Simulation summary

| formula | symmetry | system | functional | remark | result |
|---|---|---|---|---|---|
| CdSiMoO6 | P312 | neutral Si interstitial, 27-atom cell | DFT-PBE | doubtful: the moment doesn't fit the electron count, so bands are partly filled on this k-mesh | net spin moment of the cell 2.194 μB; largest spin moment on one atom 0.620 μB |
| Ti7CN6 | R-3m | - | DFT-PBEsol | - | formation energy -1.79 eV/atom |
| ordered As2Se1.5S1.5 | - | two-dimensional crystal | DFT-HSE06 | - | calculated band gap 2.87 eV |
| BaLaGaO4 | P212121 | Cd substituting for Ga, 1 in 4 | DFT-PBE | - | substitution energy 4.04 eV |